Calculated properties

With GFN1-xTB (tight binding), we obtain for In2Al2NP3 (Amm2, No. 38) (-1.5% isotropic strain within the (001) plane) a strain-induced change in total energy of 2.466 meV per atom and a mean in-plane normal stress in the tension-positive convention of -1.245 GPa.
With HSE06+D3(BJ), we obtain for 3R-MoS2 a theoretical smallest direct gap of 2.195 eV.
With HSE, we obtain for LiC2S2 (C2/m) a density of 1.656 g/cm3, an average distance from each atom to its closest neighbor of 1.744 Å, a lattice parameter a of 7.496 Å, a unit-cell edge length b of 11.02 Å, a c-axis length of 4.713 Å and an average first-shell bond length around the S site of 1.654 Å.
Calculations on ScRhZnCd3 (R3m) with mBEEF (remark: doubtful: the cell and its end members may not have kept one structure) yield a ΔE_mix vs. F-43m ScRhZn4 and F-43m ScRhCd4 of 31.30 meV per atom.
With PET-OMAD-S (machine-learned potential), we obtain for RuPt3 (Pmmm, No. 47) a ΔEf of 0.01 eV per atom.
With r²SCAN, we obtain for NbRhPb (F-43m, No. 216) a theoretical energy band gap of 1.01 eV.
With TM, we obtain for TiMoCN (Pmm2, No. 25) a theoretical energy band gap of 0.00 eV.
With HSE, we obtain for LaLu3Se4F4 (Imm2, No. 44) (keeping the LaLu3S4F4 lattice) a theoretical smallest direct gap of 2.549 eV.
With r²SCAN, we obtain for Ca3Ga2P4 (C2/c) a frequency of the lowest Γ-point optical mode (negative values denote imaginary frequencies) of 76.44 cm^-1, an orientationally averaged electronic relative permittivity εr,∞ of 8.632 and an orientationally averaged refractive index in the long-wavelength limit of 2.938.
With PET-OMat-S+D3(BJ) (machine-learned potential), we obtain for NaLi2ScP2 (P-3m1, No. 164) (remark: without LO-TO splitting) a highest phonon wavenumber at q = 0 (without LO–TO splitting) of 502 cm^-1.
Calculations on Ba2Cu3Al (Cm, No. 8) with PET-MAD-S 1.6 (machine-learned potential) yield a frequency of the lowest Γ-point optical mode (negative values denote imaginary frequencies) of 52.49 cm^-1.
Calculations on Cs2K3NaH4F2 (C2, No. 5) ((001) plane strained biaxially by +1.5%, remaining dimensions unchanged) with GGA-PBEsol yield a frequency of the lowest Γ-point optical mode (negative values denote imaginary frequencies) of -55.30 cm^-1, an orientationally averaged electronic relative permittivity εr,∞ of 2.682 and an orientationally averaged refractive index in the long-wavelength limit of 1.638.